First-principles data

Within r2SCAN+rVV10, a Pca2_1 ZrO2 (101) slab in vacuum (8 cation layers) (ε_biaxial = +3%, bare slab, polar axis ∥ [001]) (remark: not checked against measurements; it may have no barrier to the lower form; only metastable) is found to have a projection of the mid-slab polar displacement onto its bulk direction, normalized by the bulk magnitude of 35 %, a magnitude of the in-plane relative cation–anion displacement in the middle of the slab of 0.087 Å and an out-of-plane cation displacement relative to the anions at the slab centre (towards the positive face) of 0.049 Å.